DFT results

formula  space group  system  functional  remark  result
wurtzite GaN with In on 33.3% of the cation sites  -  (0001) film at 0% biaxial strain, one quasi-random Ga32In16N48 cell  DFT (r2SCAN)  not checked against measurements  lattice parameter a 3.304 angstrom; c lattice parameter 5.361 angstrom
gaseous MoOF2⁺  -  doublet, cation of: difluorooxomolybdenum  ωB97X-D3(BJ)  -  vibrational zero-point energy 0.213 eV
isolated Co atom on defective free-standing ML 1H-NbS2 (one V_S, upper S sublayer)  -  -  RPBE on rev-vdW-DF2 geometries  not checked against measurements; a trap on the path costs more to leave; assumes that the spin changes freely  penetration barrier from above, relative to the landing site 1.32 eV; penetration barrier from below, relative to the landing site 1.74 eV
pseudomorphic Mg overlayer on clean cubic TaN(100)  -  -  DFT-PBEsol  the same calculation in r2SCAN+rVV10 missed its lab check on wetting; depends on the slab's thickness, as the crystal is unstable; a soft, vacancy-free slab, unlike the real crystal; the slab's layers can slide, which moves energies by 0.2 eV  film growth energy per atom for ML 1 with unstrained bulk metal as the reference (negative sign = wetting) -0.21 eV; incremental formation energy per atom of layer 2 vs. unstrained bulk metal 0.02 eV; change in surface energy on adding the first monolayer, relative to the bulk metal -0.35 J m⁻²; binding energy per atom of the first monolayer relative to free atoms (positive = bound) 1.93 eV
monoclinic (P21/c) ZrO2 with Al on 6.25% of cation sites and F on 3.12% of anion sites  -  zero stress, one Zr30Al2O62F2 special quasirandom structure (SQS)  DFT (r2SCAN)  not checked against measurements  direction-averaged optical permittivity 4.70
oxygen vacancy (V_O) close to the interface between amorphous HfO2 and amorphous In3GaZn2O8  -  z = 2.0 Å into a-HfO2 (z = 0 at interface 1), bonding neighbors: 2 Hf, 1 Zn  HISS  one site in one model; shallow levels aren't counted; a lower structure may be missing  stable charge state across the a-In3GaZn2O8 band gap 2 e
ZrSi2  Cmcm  -  rev-vdW-DF2  -  ΔfH at T = 298 K within the harmonic approximation -0.661 eV per atom
gadolinium-doped wurtzite GaN (16.7% of cation sites)  -  (0001)-oriented film at -3% biaxial strain, single Ga40Gd8N48 special quasirandom structure  DFT (r2SCAN)  not checked against measurements  longitudinal acoustic velocity along c (open circuit) 7.04 km s⁻¹
amorphous In-Ga-Zn-O (In:Ga:Zn = 5:1:6)  -  O atom (neighbours Zn at 1.97 Å (which has 4 O), In at 2.15 Å (6 O), In at 2.17 Å (6 O); H at 2.26 Å; 2.26 Å from the defect) at interstitial H (charge 0; as H on metal; nearest metals Zn at 1.7 Å, In at 2.5 Å, Zn at 3.1 Å, In at 3.1 Å and In at 3.3 Å)  HSE06 on r2SCAN geometries  a learned potential made the glass; the structure isn't a minimum in HSE06; this form is never the stable one in HSE06  isotropic component of the ¹⁷O hyperfine tensor -45.0 MHz; smallest-magnitude ¹⁷O A-tensor principal component -3.0 MHz; intermediate-magnitude principal value of the ¹⁷O hyperfine tensor -5.0 MHz; principal ¹⁷O hyperfine coupling constant of largest magnitude -126 MHz
amorphous Al2O3 with 7.2 OH/nm²  -  inhibitor layer of dichlorodimethylsilane (bound by SiMe2Cl2 + H* → SiC2H6Cl* + HCl), 1.11 nm² supercell  rev-vdW-DF2//r2SCAN+rVV10  r2SCAN+rVV10 missed its lab check on layers' densities and losses; one patch of a glass that a learned potential made; the slab has a lower form  reaction energy per additional molecule on increasing the coverage from 0 to 0.9 nm⁻² -0.65 eV; reaction energy per additional molecule on increasing the coverage from 0.9 to 1.8 nm⁻² -0.67 eV; reaction energy per additional molecule on increasing the coverage from 1.8 to 2.7 nm⁻² -0.35 eV; reaction energy per additional molecule on increasing the coverage from 2.7 to 3.6 nm⁻² 0.21 eV; reaction energy per additional molecule on increasing the coverage from 3.6 to 4.5 nm⁻² 2.33 eV
gas-phase reaction AsH2(iPr) → AsH3 + propene  -  -  r2SCAN-D4//PBE0-D3(BJ)  not checked against measurements  single-step enthalpy barrier at 298 K 226.4 kJ mol⁻¹
gas-phase reaction MoH2Cp2 + Si(NH2)4 → MoH2(NHSi(NH2)3)Cp + CpH  -  second reactant: a molecular model of an amino group; surface modeled: silicon nitride  PW6B95-D3(BJ)//ωB97X-D3(BJ)  not checked against measurements; another of the model's groups binds in the highest saddle, which may lie too low  enthalpy of the singlet transition state relative to the separated reactants at 298 K 167.1 kJ mol⁻¹
isolated system of one neutral selenium atom and one neutral tellurium atom  -  classical trajectories on the repulsive branch of the lowest potential curve found, Te impinging on stationary Se, laboratory impact energy  scalar-relativistic r2SCAN  not checked against measurements  nuclear stopping cross section at 262 eV 621 eV Å²; nuclear stopping cross section at 785 eV 1170 eV Å²; nuclear stopping cross section at 2616 eV 2170 eV Å²; nuclear stopping cross section at 7847 eV 3390 eV Å²
Si(001)-(2×1) with all other surface sites capped by H  -  reaction BCl3(g) → BCl2* + Cl* (dissociative adsorption) at neighbouring atoms of two dimers in one row (bare Ge and bare Ge), 2.36 nm² surface cell  r2SCAN+rVV10  -  ΔE_ZPE of the product state, referenced to the separated reactants 0.02 eV
gaseous Co(MeCp)(CO)2  -  name: dicarbonyl(methylcyclopentadienyl)cobalt  binary-encounter-Bethe (BEB) theory on Hartree-Fock orbitals with an ωB97M-V threshold  not checked against measurements; its ionization threshold is unsure; Hartree-Fock's electronic state may differ from DFT's  peak electron-impact TICS 20.4 Å²; electron kinetic energy at the ionisation cross-section peak (E_peak) 90 eV
gas-phase reaction InMe2Cl → InMe2 + Cl  -  -  a collision-limit estimate on ωB97M(2)//PBE0-D3(BJ)  not checked against measurements  upper limit of log10 k∞ (k∞ in s⁻¹) at 200 °C -29.7; upper limit of log10 k∞ (k∞ in s⁻¹) at 300 °C -21.5; upper limit of log10 k∞ (k∞ in s⁻¹) at 400 °C -15.8
CH4 on clean Si(100)-p(2×2) with buckled dimers  -  coverage 0.85 × 10¹⁴ cm⁻², molecular state  r2SCAN+rVV10  -  deformation energy of the substrate 0.00 eV; deformation energy of the adsorbate 0.00 eV; interaction energy of the deformed adsorbate and surface -0.18 eV; dispersion component of the adsorption energy from the nonlocal correlation functional -0.10 eV; change in zero-point energy upon adsorption 0.02 eV; highest harmonic wavenumber of the adsorbate 3131 cm⁻¹
bare Ru(0001) slab  -  C atom (in C14H16Ru; bonded to 2 C and Ru, and to 2 Ru of the surface) of reacted Ru(EtCp)2 (split into C14H16Ru (on Ru) and 2 × H (on Ru)), surface concentration Γ = 0.99 nm⁻²  r2SCAN ΔSCF on r2SCAN+rVV10 geometries  not checked against measurements; other products may be lower  C 1s binding energy shift relative to C bonded to H, 2 C and Ru in gas-phase Ru(EtCp)2 (1.43, 1.43 and 2.18 Å from its heavy neighbors), with the adsorbate-free surface's work function added -0.57 eV; initial-state part of the C 1s shift (relative to C bonded to H, 2 C and Ru in gaseous Ru(EtCp)2, 1.43, 1.43 and 2.18 Å from its heavy neighbours, after adding the adsorbate-free surface's work function) 2.06 eV; final-state (screening) part of the C 1s shift (relative to C bonded to H, 2 C and Ru in gaseous Ru(EtCp)2, 1.43, 1.43 and 2.18 Å from its heavy neighbours, after adding the adsorbate-free surface's work function) -2.63 eV
O interstitial in amorphous In-Ga-O (In:Ga = 1:2)  -  site with a peroxo group for q = 0, binding Ga (1.95 Å) and In (2.36 Å) through one O, Ga (1.91 Å) and In (2.17 Å) through the other  DD-PBE0  a learned potential made the glass; not checked against measurements, and a related check on crystals missed; a single hole may be bound too weakly; one site in one model; includes a lasting rearrangement of the glass  effective correlation energy U_eff -0.32 eV
fluorinated (-111) face of monoclinic-phase HfO2 carrying 18.3 fluorine atoms per square nanometer  -  C atom (bonded to H, O and 2 C) of intact adsorbed iPrOH, surface concentration Γ = 0.76 nm⁻²  PBEsol ΔSCF on r2SCAN+rVV10 geometries  its lab check passed, but had no case like this; the surface is metastable, as it has a lower form; a bond of the surface opens  C 1s XPS binding energy referred to the vacuum level of the surface before adsorption and calibrated to a single measured peak 292.82 eV
zinc blende InP  -  Pd interstitial  hybrid DFT (HSE06)  -  shortest Pd–P separation, defect charge +1 2.40 angstrom; shortest Pd–P separation, defect charge 0 2.46 angstrom
amorphous In-Ga-Zn-O (In:Ga:Zn = 4:1:1)  -  O atom (bonded to 1 In, 1 Ga and 1 Zn at 1.80 to 2.13 Å), non-defective cell, melt-quench realization 1  DFT (r2SCAN)  such values missed their lab check; a learned potential made the glass  ¹⁷O quadrupole coupling constant (C_Q) 4.67 MHz; electric-field-gradient (EFG) asymmetry η 0.30
4-atom Ta cluster on bare θ-TaN(0001), ending in Ta  -  best structure from the search, no reaction with the substrate  RPBE  the same calculation in r2SCAN+rVV10 missed its lab check  average adatom–adatom binding energy per atom of the cluster, isolated-adatom reference (positive = attractive) 0.65 eV; energy required to detach a single atom from the cluster onto the bare surface as an isolated adatom 0.85 eV; excess energy per atom relative to the bulk metal 0.65 eV; average binding energy per atom of the supported cluster, free-atom reference (positive = bound) 6.83 eV; ΔE of fission into supported clusters of size 2 and 2 0.85 eV
Ti-site-substituted SrTiO3 in the perovskite structure (2 Zr per 8 f.u.)  -  single quasirandom configuration, fully relaxed at zero pressure  r2SCAN+rVV10  not checked against measurements  ΔE vs. 0.75 SrTiO3 (perovskite) + 0.25 SrZrO3 (perovskite) 68.3 meV per formula unit
amorphous SiO2 with 4.1 OH per nm²  -  reaction O-[C2H6ClSi]* + Hf(NMe2)4 → O-Hf(NMe2)3* + [C2H6ClSi]NMe2 (Hf(NMe2)4 = tetrakis(dimethylamido)hafnium) at a full inhibitor layer of dichlorodimethylsilane (bound by SiMe2Cl2 + H* → SiC2H6Cl* + HCl; 2.8 per nm²), less one molecule per cell,, 1.45 nm² cell  HSE06-D3(BJ)//r2SCAN+rVV10  not checked against measurements; one patch of a glass that a learned potential made; the slab has a lower form  E(adsorbed products) − E(separated reactants) -0.53 eV; reaction energy from the separated reactants to the separated products -0.77 eV
elementary step SiH3OCH(CH2N(CH3)2)(CH3)* → dmap* + SiH3* on NiSi(111) with Ni/Si termination  -  dmap: 1-dimethylamino-2-propoxide  RPBE//rev-vdW-DF2  the path may rise further; it probably has a faster way to split; only an estimate, as no saddle converged; the reactant is unbound in this method, so this means little  forward activation barrier from the adsorbed reactant 0.82 eV
gas-phase dissociation C2HF3⁻ → CHF=CF + F⁻  -  parent molecule: trifluoroethylene  ωB97M-V//ωB97X-D3(BJ)  not checked against measurements; the ion is at best metastable  dissociation energy (T = 0 K) 1.61 eV
BF3 on clean Ta(110)  -  coverage 0.81 × 10¹⁴ cm⁻², molecular state  r2SCAN+rVV10  this method missed its lab check  adsorption energy E_ads (negative = exothermic) -1.09 eV
thermal ALD of RuAl on Al-terminated RuAl(100) from Ru(chd)(CO)3, then Al(CH3)3, then H2  -  doses: 10 Pa for 2 s then 100 Pa for 10 s then 100 Pa for 10 s, with 5 s purges, chd: 1,3-cyclohexadiene  a mean-field microkinetic model on RPBE//rev-vdW-DF2 (worse than guessing on published processes)  this model missed its lab check; growth from the precursor alone may be false; the model has no sink for the precursor's carbon, so any that stays limits growth; no growth of RuAl; that may be false, as this functional puts deposition too far uphill  net growth per cycle of aluminum at a deposition temperature of 100 °C 0.00 atoms/nm²; net growth per cycle of ruthenium at a deposition temperature of 100 °C 0.00 atoms/nm²
F adatom on amorphous Ta2O5 with 4.7 OH/nm²  -  at an adsorbate coverage of 0.79 per square nanometre  ωB97M-V//r2SCAN+rVV10  not checked against measurements; one small patch, and a learned potential made the glass; the surface is metastable, as it has a lower form  adsorption energy E_ads (negative = exothermic) -2.07 eV; E(adsorbate/surface) − E(surface) − ½E(F2) -1.26 eV
zinc blende CSi  -  Ru substitutional on Si  DFT (r2SCAN)  -  ruthenium Bader net charge at a total defect charge of +2 1.02 e; ruthenium Bader net charge at a total defect charge of +1 0.90 e; ruthenium Bader net charge at a total defect charge of 0 0.76 e
Mg single atom on pristine InSe monolayer, free-standing  -  -  rev-vdW-DF2 on r2SCAN+rVV10 geometries  the same calculation in r2SCAN+rVV10 missed its lab check  binding energy at the global-minimum site with respect to the free atom, positive if bound 0.62 eV